Computed values

When a free-standing (100) film of 5 cation layers cut from non-polar orthorhombic (Pbcn) Hf0.5Zr0.5O2 (indexed on a 4.9 × 5.7 × 5.2 Å cell, Hf and Zr in alternate planes, bare) is calculated with r2SCAN+rVV10 (remark: not checked against measurements), the average cation Bader charge in cation layer 1 from the surface (averaged over both surfaces) is 2.56 e, the average cation Bader charge in cation layer 2 from the surface (averaged over both surfaces) is 2.68 e and the average cation Bader charge in cation layer 3 from the surface (averaged over both surfaces) is 2.68 e.

When an unsupported (100) nanosheet comprising 6 cationic layers of orthorhombic Pca21-ZrO2 (polarization along c, fluorine substituted for oxygen 2:1 on both surfaces, 1 O replaced per surface per 26 Å² cell) is calculated with r2SCAN+rVV10 (remark: not checked against measurements), the average cation Bader charge in cation layer 1 from the surface (averaged over both surfaces) is 2.69 e, the average cation Bader charge in cation layer 2 from the surface (averaged over both surfaces) is 2.68 e and the average cation Bader charge in cation layer 3 from the surface (averaged over both surfaces) is 2.68 e.